Simulation summary

compound	symmetry	method	density [g/cm^3]	mean nearest-neighbour distance [angstrom]	length of lattice vector a [angstrom]	c-axis length [angstrom]	avg. NN distance at the Mg site (12 neighbors) [angstrom]
Mg<sub>3</sub>Al	I4/mmm	DFT-r2SCAN	2.015	3.070	4.366	8.636	3.076